| crystal | space group | functional | atomic volume [A^3/atom] |
|---|---|---|---|
| molybdenum monoarsenide | I4_1md | GGA-PBEsol | 15.9 |